DFT results

Task: estimate the rSCAN result for the (11-20) face of Sc3C2F (P-3m1) (film thickness 9.9 Å).
Answer: electron affinity 2.76 eV

Task: estimate the rev-vdW-DF2 result for a neutral Ta vacancy in TiTaAl6 (Cmmm) (supercell size: 32 atoms).
Answer: density of states within about 0.4 eV of the Fermi level 0.333 states/eV per atom

Q: What does PBE+D3(BJ) give for a neutral Bi-on-S antisite (site 3 of 3) in Bi4S3Te3 (Cm) (30-atom cell) (remark: doubtful)?
A: The net spin moment of the cell is 0.241 μB and the largest spin moment on one atom is 0.032 μB.

Q: What does LDA give for Sn3WO8 (Immm)?
A: The density of states within about 0.4 eV of the Fermi level is 0.261 states/eV per atom.